Computed values

Task: estimate the PET-OMAD-S (machine-learned potential) result for TaZnRhAl (F-43m).
Answer: minimum optical phonon frequency ω_min at the Γ point (imaginary modes negative) 104.6 cm-1

Task: estimate the SevenNet-0 (machine-learned potential) result for CsPdBr3 (C2/m) (remark: doubtful: it relaxed to a cell whose proportions differ from the given one's by over 8%).
Answer: minimum optical phonon frequency ω_min at the Γ point (imaginary modes negative) 21.19 cm-1

Q: What does DFT-r2SCAN give for tetragonal Au2ZnGeTe4 (I-4, No. 82)?
A: The minimum optical phonon frequency ω_min at the Γ point (imaginary modes negative) is 18.73 cm-1.

Q: What does CHGNet 0.3.0 (machine-learned potential) give for tetragonal MgIn2SnAs4 (I-42m, No. 121) (+1.5% biaxial strain in the (001) plane, other dimensions held)?
A: The minimum optical phonon frequency ω_min at the Γ point (imaginary modes negative) is 36.95 cm-1.

Q: What does DFT (LDA) give for tetragonal PbO2 (I4_1/amd, No. 141) (+3% biaxial strain in the (100) plane)?
A: The minimum optical phonon frequency ω_min at the Γ point (imaginary modes negative) is -46.96 cm-1.

Task: estimate the PET-OMat-S (machine-learned potential) result for rhombohedral FePbF6 (R-3, No. 148).
Answer: minimum optical phonon frequency ω_min at the Γ point (imaginary modes negative) 77.24 cm-1

Q: What does PET-MAD-S 1.6 (machine-learned potential) give for cubic KSrHgP (F-43m, No. 216)?
A: The minimum optical phonon frequency ω_min at the Γ point (imaginary modes negative) is 67.16 cm-1.

Task: estimate the DFT-r2SCAN result for hexagonal CoGe (P6/mmm, No. 191).
Answer: minimum optical phonon frequency ω_min at the Γ point (imaginary modes negative) -126.5 cm-1

Q: What does DFT-PBEsol give for monoclinic CdHgSe2 (Cm, No. 8) (-0.75% biaxial strain in the (001) plane)?
A: The minimum optical phonon frequency ω_min at the Γ point (imaginary modes negative) is 20.72 cm-1.

Task: estimate the DFT-r2SCAN result for trigonal ZnS (P3m1, No. 156).
Answer: minimum optical phonon frequency ω_min at the Γ point (imaginary modes negative) 27.98 cm-1

Q: What does DFT-r2SCAN give for tetragonal Zr5Ru3 (P4/mmm, No. 123) (-1.5% uniaxial strain along [110])?
A: The minimum optical phonon frequency ω_min at the Γ point (imaginary modes negative) is 60.10 cm-1.

Q: What does PET-OMat-S (machine-learned potential) give for hexagonal ZrNbAs2 (P-6m2, No. 187)?
A: The minimum optical phonon frequency ω_min at the Γ point (imaginary modes negative) is 90.66 cm-1.